Calculated properties

At the r²SCAN+rVV10 level, NH4GaF4 (I4/mcm) shows an electrons per atom (filled shells, Ga 4p) of 0.6, a band centre from the valence band top (filled shells, Ga 4p) of -2.94 eV, an electrons per atom (filled shells, F 2p) of 5.7 and a band centre from the valence band top (filled shells, F 2p) of -1.30 eV. According to r2SCAN, YBi2RuO8 (#65) has an electrons per atom (filled shells, Ru 4d) of 5.6, a band centre from the Fermi level (filled shells, Ru 4d) of -4.44 eV, an electrons per atom (filled shells, O 2p) of 4.9 and a band centre from the Fermi level (filled shells, O 2p) of -3.61 eV. At the r2SCAN level, Co3Ni12Pt (#123) shows an electrons per atom (filled shells, Co 3d) of 7.7, a band centre from the Fermi level (filled shells, Co 3d) of -3.15 eV, an electrons per atom (filled shells, Ni 3d) of 8.8, a band centre from the Fermi level (filled shells, Ni 3d) of -2.42 eV, an electrons per atom (filled shells, Pt 5d) of 9.1 and a band centre from the Fermi level (filled shells, Pt 5d) of -4.01 eV. According to r2SCAN, CdAs2O6 (cadmium metaarsenate) (#162) has an electrons per atom (filled shells, Cd 4d) of 9.9, a band centre from the valence band top (filled shells, Cd 4d) of -5.46 eV, an electrons per atom (filled shells, As 4s) of 0.7, a band centre from the valence band top (filled shells, As 4s) of -9.36 eV, an electrons per atom (filled shells, As 4p) of 1.2 and a band centre from the valence band top (filled shells, As 4p) of -5.17 eV. According to r2SCAN, PdTi5S10 (P-1) has an electrons per atom (filled shells, Pd 4d) of 8.9, a band centre from the Fermi level (filled shells, Pd 4d) of -3.00 eV, an electrons per atom (filled shells, Ti 3d) of 2.7, a band centre from the Fermi level (filled shells, Ti 3d) of -3.47 eV, an electrons per atom (filled shells, S 3p) of 4.6 and a band centre from the Fermi level (filled shells, S 3p) of -3.58 eV. At the r2SCAN level, RbTaMoO6 (#74) shows an electrons per atom (filled shells, O 2p) of 4.9 and a band centre from the valence band top (filled shells, O 2p) of -2.15 eV. According to r2SCAN, HfV2Pd9 (#123) has an electrons per atom (filled shells, Hf 5d) of 2.7, a band centre from the Fermi level (filled shells, Hf 5d) of -3.46 eV, an electrons per atom (filled shells, V 3d) of 3.6, a band centre from the Fermi level (filled shells, V 3d) of -2.03 eV, an electrons per atom (filled shells, Pd 4d) of 9.3 and a band centre from the Fermi level (filled shells, Pd 4d) of -3.25 eV. At the r2SCAN level, Ba20Al5Ru7O44 (#6) shows an electrons per atom (filled shells, O 2p) of 5.1 and a band centre from the Fermi level (filled shells, O 2p) of -3.43 eV. At the r2SCAN level, RhIrGa2 (P4/mmm) shows an electrons per atom (filled shells, Ga 4p) of 2.1 and a band centre from the Fermi level (filled shells, Ga 4p) of -5.32 eV. According to r2SCAN, CaAu2P4 (#70) has an electrons per atom (filled shells, Au 5d) of 9.6, a band centre from the Fermi level (filled shells, Au 5d) of -4.99 eV, an electrons per atom (filled shells, P 3p) of 3.6 and a band centre from the Fermi level (filled shells, P 3p) of -4.41 eV. At the r2SCAN level, Sc4Nb2In3C3 (#15) shows an electrons per atom (filled shells, In 5p) of 2.3, a band centre from the Fermi level (filled shells, In 5p) of -2.32 eV, an electrons per atom (filled shells, C 2p) of 3.3 and a band centre from the Fermi level (filled shells, C 2p) of -3.09 eV. According to r²SCAN+rVV10, RbAgPdCl6 (P312) has an electrons per atom (filled shells, Rb 4p) of 6.0, a band centre from the valence band top (filled shells, Rb 4p) of -9.56 eV, an electrons per atom (filled shells, Ag 4d) of 9.9, a band centre from the valence band top (filled shells, Ag 4d) of -1.60 eV, an electrons per atom (filled shells, Pd 4d) of 8.2 and a band centre from the valence band top (filled shells, Pd 4d) of -4.32 eV. At the r2SCAN level, Sc4Rh2PdAu (#166) shows an electrons per atom (filled shells, Au 5d) of 9.5 and a band centre from the Fermi level (filled shells, Au 5d) of -5.62 eV. According to r2SCAN, LiO2 (lithium superoxide) (#61) has an electrons per atom (filled shells, O 2p) of 4.3 and a band centre from the valence band top (filled shells, O 2p) of -4.84 eV. At the r2SCAN level, TaRh2Pt4 (#12) shows an electrons per atom (filled shells, Ta 5d) of 3.7, a band centre from the Fermi level (filled shells, Ta 5d) of -3.54 eV, an electrons per atom (filled shells, Rh 4d) of 8.2, a band centre from the Fermi level (filled shells, Rh 4d) of -2.80 eV, an electrons per atom (filled shells, Pt 5d) of 8.9 and a band centre from the Fermi level (filled shells, Pt 5d) of -3.69 eV. According to r2SCAN, Y4CrOS6 (Pmn21) has an electrons per atom (filled shells, S 3p) of 4.8 and a band centre from the valence band top (filled shells, S 3p) of -3.62 eV.